{"compound": "monoclinic Li-Rh-Pt-Al compound Li9RhPt6Al20 (1 0 0)", "space_group": "C2/m, #12", "method": "r2SCAN+rVV10", "specific surface energy [J/m²]": 1.24}
{"compound": "monoclinic zirconium lead tin carbide (Zr9Pb2Sn2C6)", "space_group": "C2/m, #12", "system": "(1 0 0) surface", "method": "r2SCAN", "specific surface energy [J/m²]": 0.36}
{"compound": "Ta6Ni16Ga4Ge3", "space_group": "I4/mmm", "system": "(112) surface, no spin", "method": "r2SCAN", "specific surface energy [J/m²]": 2.15}
{"compound": "Ni6RhZn3Ga2", "space_group": "P1", "system": "(02-1) surface, no spin", "method": "r2SCAN", "specific surface energy [J/m²]": 1.70}
{"compound": "(SF6)(F2)", "space_group": "C2/c", "system": "(001) surface", "method": "r2SCAN+rVV10", "specific surface energy [J/m²]": 0.09}
{"compound": "hexagonal Pd-Ag-Sn compound Pd3AgSn4 (11-20)", "space_group": "P63/mmc, #194", "method": "r2SCAN", "specific surface energy [J/m²]": 0.83}
{"compound": "orthorhombic calcium rhenium oxide (CaReO4)", "space_group": "Cmcm, #63", "system": "(1 3 0) surface", "method": "r2SCAN", "specific surface energy [J/m²]": 0.93}
{"compound": "GeIrO4", "space_group": "Cmmm", "system": "(310) surface", "method": "r2SCAN", "specific surface energy [J/m²]": 1.61}
{"compound": "triclinic Ag15Ge2P15N32 (0 1 -2)", "space_group": "P1, #1", "method": "r2SCAN", "remark": "perhaps lowered by a distortion", "specific surface energy [J/m²]": 1.52}
{"compound": "ScNi3", "space_group": "R-3m", "system": "(11-20) surface", "method": "r2SCAN", "specific surface energy [J/m²]": 2.17}
{"compound": "orthorhombic ZnB12C2 (1 0 1)", "space_group": "Imma, #74", "method": "r2SCAN", "specific surface energy [J/m²]": 1.81}
{"compound": "monoclinic K3HgInTeS3 (0 1 1)", "space_group": "P21/c, #14", "method": "r2SCAN", "specific surface energy [J/m²]": 0.20}